compound & space group & system & theory & remark & result & experimental value \\
\hline
ScAlAs$_2$ & P3m1 & - & LDA (VWN) & doubtful & harmonic mean of the directional hole effective masses 2.065 m_0 & - \\
Cs$_2$PbO$_3$ & Cmcm & - & PBE & doubtful & harmonic mean of the directional hole effective masses 2.768 m_0 & - \\
Sb$_2$STe$_2$ & - & free-standing 2D crystal & PW91 & - & harmonic mean of the directional hole effective masses 1.823 m_0 & - \\
Na2TaNbO6 & P4/m & - & PBE & doubtful & harmonic mean of the directional hole effective masses 1.700 m_0 & - \\
TiSSe & P3m1 & at the lattice parameters of HfSSe & r2SCAN & - & harmonic mean of the directional hole effective masses 0.215 m_0 & - \\
CdN$_2$ & Pna2$_1$ & - & PBEsol & - & harmonic mean of the directional hole effective masses 1.125 m_0 & - \\
BN & - & sheet & revPBE+D3(BJ) & - & harmonic mean of the directional hole effective masses 0.646 m_0 & - \\
NaMnBi & P4/nmm & ε$_{biax}$ = -1.5% in the (110) plane & PBE & - & harmonic mean of the directional hole effective masses 0.299 m_0; maximum local spin moment 3.694 μB; strain energy per atom 2.165 meV atom⁻¹; mean in-plane stress (negative in compression) -0.851 GPa & unstrained NaMnBi (PbFCl type, P4/nmm): ordered moment 4.58 μB (for Mn, extrapolated to 0 K) \\
Zn$_2$SiGeN$_4$ & Pc & - & mBJ & - & harmonic mean of the directional hole effective masses 1.248 m_0 & - \\
Cs4BiTaCl12 & R-3m & +1% biaxial strain in the (0001) plane & r2SCAN+D3(BJ)-ATM & - & harmonic mean of the directional hole effective masses 2.813 m_0; strain energy per atom 0.436 meV atom⁻¹; mean in-plane stress (negative in compression) 0.212 GPa & - \\
InGaBN$_3$ & Cm & - & PBEsol & - & harmonic mean of the directional hole effective masses 0.381 m_0 & - \\
CSi$_2$O$_6$ & C222 & - & PBEsol & doubtful & harmonic mean of the directional hole effective masses 2.403 m_0 & - \\